{"formula": "anion-substituted WZ AlN ([P] = 4.17% of anions)", "case": "stress-free, Al48P2N46 cell", "xc": "r²SCAN+rVV10", "remark": "this method missed its lab check", "piezoelectric coupling coefficient k_t^2 [%]": 6.6}